DFT (r2SCAN) predicts that Mg5S4Te in I-4m2 ((001) plane strained biaxially by +1.5%) has a lowest optical-branch frequency at the BZ center (negative for an imaginary mode) of 56.51 cm⁻¹.

DFT (PBEsol) gives Ti3W5 in Cmmm (remark: without LO-TO splitting) a highest Γ-point phonon frequency of 288 cm⁻¹.